Simulation summary

Compound & System & Theory & Remark & Total energy relative to the AbBcA BaCcB stacking [meV per unit cell] & Interlayer separation measured between the facing planes of atoms [Å] \\
\hline
bilayer of α-In2Se3 (fourfold side up) on α-In2Se3 (fourfold side down) midway between AbBcA BaCcB and AbBcA CbAaC stacking & at -4% biaxial strain, sites lettered from the bottom, anions in capitals & rev-vdW-DF2 & not checked against measurements; a layer's own planes slip at some shifts, so it may keep its form only by symmetry; sensitive to the choice of valence shells & 18.33 & 3.138 \\